Simulation summary

Q: What does SOGGA11 give for As substituting for Sb in Au3Sb2 (space group Ibam) (1 in 12) (remark: doubtful: it includes the strain energy of another functional's geometry)?
A: The ΔE_sub is 0.49 eV.

Task: estimate the HSE06 result for the (110) face of Al2FeMn (space group Cmcm) (8.1 Å thin film).
Answer: magnetization M 1.52 Bohr magnetons per atom

Q: What does PBEsol give for a neutral vacancy on the phosphorus sublattice in CrO5P (space group Cc) (28-atom cell, chemical potentials of the pure elements)?
A: The E_f is 9.06 eV.

Q: What does r²SCAN give for a neutral nickel-on-ruthenium antisite defect in NiRu3Sc2 (space group R-3m) (24 atoms per supercell)?
A: The electronic density of states near the Fermi level (within about 0.4 eV) is 0.802 states/eV per atom.

Q: What does EV93 give for the (10-10) face of AgInSr (space group P-62m) (13.5 Å thin film)?
A: The calculated E_gap is 0.00 eV.

Q: What does mBEEF give for Hf3Sb4Ta (space group R3) (remark: doubtful)?
A: The mixing energy relative to HfSb and TaSb in the P213 structure is -3.716 meV/atom.

Q: What does r²SCAN give for SrFeRhP2 (space group I-4m2)?
A: The electronic density of states near the Fermi level (within about 0.4 eV) is 0.397 states/eV per atom, the Voigt–Reuss–Hill shear modulus is 53.91 GPa, the isotropic Young's modulus in the Voigt–Reuss–Hill (VRH) scheme is 136.7 GPa, the elastic stiffness c11 is 228.9 GPa, the elastic stiffness c12 is 80.48 GPa and the elastic stiffness c13 is 54.93 GPa.

Q: What does r²SCAN+SOC give for neutral interstitial copper in Bi4SbSc5 (space group Immm) (30-atom cell, chemical potentials of the pure elements) (remark: doubtful: it includes the strain energy of another functional's geometry)?
A: The E_f is 0.59 eV.

Q: What does AM05 give for Cu2HgS2Se2Sn (space group Fmm2) (remark: doubtful: it includes the strain energy of another functional's geometry)?
A: The mixing energy relative to Cu2HgSnSe4 and Cu2HgSnS4 in the I-42m structure is 6.111 meV/atom.

Task: estimate the HSE06 result for a sulfur-on-nitrogen substitution (site 5 of 7) in Al4Ga2InN7 (space group R3m) (1 of 21 replaced).
Answer: calculated maximum gap around the Fermi energy 1.740 eV and calculated energy gap between occupied and unoccupied states 0.000 eV

Q: What does r²SCAN+D3(BJ) give for a neutral vacancy on the hafnium sublattice (site 3 of 3) in Hf3S4Te2 (space group P3m1) (36 atoms per supercell) (remark: doubtful: the cell, or its vacuum, may be too small for this result)?
A: The electronic density of states near the Fermi level (within about 0.4 eV) is 0.182 states/eV per atom.

Task: estimate the BEEF-vdW result for SrMgAgZn (space group R3m).
Answer: electronic density of states near the Fermi level (within about 0.2 eV) 0.576 states/eV per atom and Fermi velocity averaged over the Fermi surface 6.250 10⁵ m/s

Task: estimate the TM result for AuMgZn2 (space group I4/mmm).
Answer: electronic density of states near the Fermi level (within about 0.4 eV) 0.242 states/eV per atom

Task: estimate the r²SCAN result for AsCuIn2Te2 (space group I-4m2).
Answer: calculated energy gap between occupied and unoccupied states 0.096 eV

Task: estimate the r²SCAN result for a neutral gallium-on-zinc antisite defect in GaTi2Zn (space group P4/mmm) (32 atoms per supercell).
Answer: average displacement of first-nearest-neighbor atoms away from the defect site 0.007 Å and maximum displacement of a host atom from its unrelaxed position 0.028 Å

Task: estimate the r²SCAN result for the (010) surface of La2ScTiO6 (space group P21/c) (8.5 Å film).
Answer: specific surface energy 1.20 J/m^2

Q: What does EAM (force field) give for AlAu3Ni4 (space group Fmmm)?
A: The cell volume per atom is 14.1 A^3/atom.

Task: estimate the vdW-DF-cx result for neutral interstitial boron in Hf5Te8 (space group C2/m) (26-atom host supercell, Hf-rich regime) (remark: doubtful: it includes the strain energy of another functional's geometry).
Answer: E_f 1.85 eV

Task: estimate the r²SCAN result for La2FeAlO6 (space group I4/m) (remark: not the ground state).
Answer: length of lattice vector a 5.440 Å and length of lattice vector c 7.781 Å

Task: estimate the HSE06 result for a free-standing 2D crystal of BiIn3Te6.
Answer: ionization potential (IP) 4.79 eV

Q: What does MACE-MPA-0 (machine-learned potential) give for the (001) face of Au2Ni (space group C2/m) (13.4 Å thin film)?
A: The specific surface energy is 0.95 J/m^2.

Task: estimate the HSE06 result for Al4As4InSb (space group R3m).
Answer: calculated direct band gap 1.302 eV

Task: estimate the LDA result for Ba4NO5Sr2 (space group C2/c) (dopants far apart).
Answer: total spin moment ms of the cell 2 μ_B and highest spin moment of any atom 0.525 μ_B

Q: What does WC give for a neutral vacancy on the chlorine sublattice (1-fold site) in Cl2Li (space group P-1) (24 atoms per supercell)?
A: The total spin moment ms of the cell is 1 μ_B and the highest spin moment of any atom is 0.455 μ_B.